First-principles data

Compound & Space group & Functional & Elastic constant C$_{44}$ [GPa] & VRH Poisson's ratio & Longitudinal acoustic velocity (polycrystalline average) [km s⁻¹] & v$_{t}$ (polycrystal) [km s⁻¹] & Debye temperature Θ$_{D}$ from the average sound velocity [K] \\
\hline
intermetallic Hf$_{2}$Ti$_{2}$Cu$_{3}$ & P3m1, No. 156 & PET-MAD-S 1.6 (machine-learned potential) & 39.97 & 0.310 & 4.349 & 2.280 & 302.5 \\
ordered LaNiSn$_{0.5}$Si$_{0.5}$N & P4mm, No. 99 & PET-OMat-S (machine-learned potential) & 67.15 & 0.303 & 5.144 & 2.733 & 354.8 \\
Sr$_{2}$SiO$_{4}$ (strontium orthosilicate) & I4/mmm, No. 139 & MACE-MPA-0 (machine-learned potential) & 81.45 & 0.236 & 6.833 & 4.015 & 572.8 \\
KCdBiBr$_{6}$ (potassium cadmium bismuth bromide) & P312, No. 149 & PET-OMAD-S (machine-learned potential) & 4.37 & 0.347 & 2.032 & 0.983 & 99.96 \\
intermetallic ReCoIn & I4mm, No. 107 & MACE-MPA-0 (machine-learned potential) & 63.37 & 0.318 & 4.294 & 2.219 & 300.3 \\
Ca3Al3Sn2TaO14 & P321 & MACE-MPA-0 (machine-learned potential) & 36.50 & 0.355 & 5.371 & 2.548 & 360.2 \\
intermetallic MgScAg$_{2}$ & P4/mmm, No. 123 & PET-OMat-S (machine-learned potential) & 37.94 & 0.329 & 4.064 & 2.051 & 254.0 \\
HfZrNbN$_{2}$ (hafnium zirconium niobium nitride) & R3m, No. 160 & PET-OMat-S (machine-learned potential) & 104.2 & 0.285 & 6.066 & 3.324 & 461.1 \\